Computed values

Compound, Case, Theory, Remark, Result
bare TiN(100) surface, "surface Ti atom (bonded to 5 N, and to O of the adsorbate; 0.1 Å below the adsorbate-free surface's top heavy atom; one of 2 alike) beside intact adsorbed CF3COOH, surface coverage 0.86 nm⁻²", r2SCAN ΔSCF on r2SCAN+rVV10 geometries, "its lab check passed, but had no case like this; its calibration, in a metal, may not carry over; at best metastable, as a reacted form is lower", "core-level Ti 2p3/2 binding energy (from the Fermi level, calibrated to one measured line) 454.80 eV"
bare C54-TiSi2(001), "surface Ti atom (bonded to 8 Si, and to C of the adsorbate; level with the adsorbate-free surface's top heavy atom) beside intact adsorbed pyridine, coverage 0.64 per nm²", r2SCAN ΔSCF on r2SCAN+rVV10 geometries, "its lab check passed, but had no case like this; the thin slab distorts; the surface is metastable, as it has a lower form; its calibration, in a metal, may not carry over", "core-level Ti 2p3/2 binding energy (from the Fermi level, calibrated to one measured line) 453.86 eV"
clean anatase TiO2(101), "surface Ti atom (bonded to 5 O, and to O of the adsorbate; 0.7 Å below the adsorbate-free surface's top heavy atom; one of 2 alike) beside reacted hexafluoroacetylacetone (enol) (split into C5HF6O2 (on Ti) and H (on O)), surface coverage 0.86 nm⁻²", r2SCAN ΔSCF on r2SCAN+rVV10 geometries, "its lab check passed, but had no case like this; its calibration, in a metal, may not carry over; other products may be lower; less sure, as electrons probably drifted into a level that the hole pulls down; less sure for a transition metal in a compound", "core-level Ti 2p3/2 binding energy (from the vacuum level of the adsorbate-free surface, calibrated to one measured line) 463.36 eV"
TiN(111)/o-Hf0.5Zr0.5O2/TiN(111) capacitor, Ti atom (bonded to 3 O at 2.00 to 2.22 Å and 3 N at 2.06 to 2.07 Å; in the electrode's outer plane that the polarization points towards) in a stack, r2SCAN ΔSCF, atoms' shifts narrowly missed their lab check; one small model of the interface; the stack's own moments are left out, "core-level Ti 2p3/2 binding energy (from the Fermi level, calibrated to one measured line) 455.04 eV; core-level Ti 2p binding-energy shift (relative to the mean line inside the electrode) -0.08 eV"
monoclinic HfO2(010) between TiN(001) electrodes with 3.7 more O per nm², Ti atom (bonded to 5 N at 2.00 to 2.12 Å and 1 O at 2.18 Å; bonded to the added O; 2.1 Å into the electrode from the electrode's outer plane) at O on N's site (4.2 Å into the electrode from the electrode's outer plane) in a stack, r2SCAN ΔSCF, atoms' shifts narrowly missed their lab check; one small model of the interface, "core-level Ti 2p3/2 binding energy (from the Fermi level, calibrated to one measured line) 455.12 eV; core-level Ti 2p binding-energy shift (relative to the mean line inside the electrode without the defect) 0.15 eV"